Compound, Space group, System, Theory, Lowest optical phonon at the zone centre (negative if imaginary) [cm⁻¹]
PdIn2, No. 140, -, DFT (PBEsol), 77.73
Pt2Te, P63/mmc, +3% uniaxial strain along [1-100], DFT (r2SCAN), 47.98